Simulation summary

Within PBEsol, cubic KAg3Cl4 (space group Pm-3m) (remark: doubtful: the cell and its end members may not have kept one structure) is found to have an energy of mixing from AgCl and KCl in the Fm-3m structure of 67.83 meV/atom.